Computed values

DFT (LDA) predicts that In$_2$BeSiN$_4$ (I$\bar{4}$2m, No. 121) has an electron band mass of 0.22 m₀. DFT-PBEsol predicts that In$_2$GaSb$_3$ (P3m1, No. 156) has a DOS near E$_F$ (about ±0.2 eV) of 0.043 states/eV per atom, a VRH shear modulus G of 22.70 GPa, a Hill Young's modulus E$_H$ of 58.31 GPa, an elastic stiffness coefficient c$_{11}$ of 78.26 GPa, an elastic stiffness coefficient c$_{12}$ of 29.57 GPa and an elastic stiffness coefficient c$_{13}$ of 25.78 GPa.